Calculated properties

Q: What does DFT (r2SCAN) give for BaYCu2O5 (space group Cmcm)?
A: The ΔH_f is -2.11 eV per atom.

Q: What does DFT (PBE) give for Co9S8 (space group Fm-3m)?
A: The ΔH_f is -0.48 eV per atom.
When it is measured, the formation enthalpy is -820 kJ/mol.

Q: What does DFT (r2SCAN) give for BiAlO3 (space group R3m)?
A: The ΔH_f is -2.26 eV per atom.

Q: What does DFT (PBE) give for MgAl2O4 spinel (space group Fd-3m)?
A: The ΔH_f is -2.95 eV per atom.
Experimentally, MgAl2O4 (Fd-3m) has a formation enthalpy of -2299.9 kJ/mol (spinel).

Task: estimate the r2SCAN+rVV10 result for antifluorite K2ReBr6 (space group Fm-3m).
Answer: ΔH_f -1.17 eV per atom
In experiments on it, the formation enthalpy is -1036 kJ/mol (single crystal, 298 K).

Q: What does DFT (PBE) give for TaMoS (space group P4/nmm)?
A: The ΔH_f is -0.35 eV per atom.

Q: What does r2SCAN+rVV10 give for SrPbP2Se6 (space group P21)?
A: The ΔH_f is -0.78 eV per atom.

Task: estimate the r2SCAN+D4 result for PClF4 (space group Cmcm).
Answer: ΔH_f -2.40 eV per atom

Q: What does DFT (r2SCAN) give for K2CrO4 (space group P-3m1)?
A: The ΔH_f is -2.12 eV per atom.
In the lab, K2CrO4 (Pnma) shows a formation enthalpy of -1403.7 kJ/mol (298 K).

Q: What does r2SCAN+D3 give for tetragonal CuI?
A: The ΔH_f is -0.14 eV per atom.
Experiment gives CuI (F-43m) a formation enthalpy of -67.8 kJ/mol (298.15 K).

Task: estimate the DFT (r2SCAN) result for PdF2 (space group Pbcn).
Answer: ΔH_f -1.40 eV per atom
Experimentally, PdF2 (phase not stated) has a formation enthalpy of -112 kcal/mol (298 K).

Task: estimate the r2SCAN+rVV10 result for TaOIBr (space group C2/m).
Answer: ΔH_f -1.62 eV per atom